Computed values

Task: estimate the r2SCAN with HSE06 band edges result for Au in an interstitial position (Au(i)) in zircon (ZrSiO4) (remark: a lower state may be missing; the guest may have taken a host atom's site; the carriers may be the host's own; a further charge may be stable).
Answer: q_min (lowest stable charge state) -1 e

Task: estimate the DD-RSH-CAM result for a Rh substitutional on Y (Rh(Y)) in Al3YN4 (Cm) (an ordered alloy) (remark: a charge may not be stable).
Answer: q_min (lowest stable charge state) -2 e

Task: estimate the DD-RSH-CAM result for a Mo substitutional on Al (Mo(Al)) in alpha-AlF3.
Answer: q_min (lowest stable charge state) -3 e

Q: What does DD-RSH-CAM give for a Pb substitutional on Hf (Pb(Hf)) in 1T-HfS2 (P-3m1)?
A: The q_min (lowest stable charge state) is -2 e.

Task: estimate the r2SCAN+rVV10 with HSE06 band edges result for a Pt substitutional on Ge (Pt(Ge)) in cristobalite-like GeSe2 (I-42d) (remark: a charge may not be stable; a further charge may be stable).
Answer: q_min (lowest stable charge state) -4 e

Q: What does DD-RSH-CAM give for Cl in an interstitial position (Cl(i)) in CdMg3Te4 (P-43m) (an ordered alloy) (remark: a lower state may be missing; a further charge may be stable; this method missed its lab check)?
A: The q_min (lowest stable charge state) is -1 e.

Q: What does DD-RSH-CAM give for a Pt substitutional on Ga (Pt(Ga)) in zinc-blende GaP (F-43m) (remark: a charge may not be stable)?
A: The q_min (lowest stable charge state) is -3 e.

Q: What does DD-RSH-CAM give for interstitial Ta in Si2CN4 (Aea2) (remark: a lower state may be missing; a charge may not be stable; a further charge may be stable; the carriers may be the host's own; this method missed its lab check)?
A: The q_min (lowest stable charge state) is -4 e.

Task: estimate the DD-RSH-CAM result for a W substitutional on Ge (W(Ge)) in Ge4Se3S (P-1) (an ordered alloy, on the 2i site with 1 S + 2 Se neighbours at a mean 2.53 Å) (remark: a charge may not be stable).
Answer: q_min (lowest stable charge state) -2 e

Q: What does DD-RSH-CAM give for an Ir substitutional on Zn (Ir(Zn)) in Zn4SeS3 (P-43m) (an ordered alloy) (remark: a charge may not be stable)?
A: The q_min (lowest stable charge state) is -2 e.